Computed values

formula, case, functional, mean Bader charge of added H bonded to 1 C [e], average H-C distance for added H with 1 bonded C neighbors [Å]
"initially bare 4H-SiC(11-20), after adsorbing 3.7 HF per nm²", 1.07 nm² cell, r²SCAN+rVV10, 0.08, 1.096